orthorhombic TiCa2O4 (Fddd) by r²SCAN -> electronic dielectric constant 3.39, ionic part of the relative permittivity 6.57, refractive index n 1.84, birefringence δ 0.057, sub-bandgap reflectance 0.088, electronic part of the polarisability (αel) 10.6 Å³ per formula unit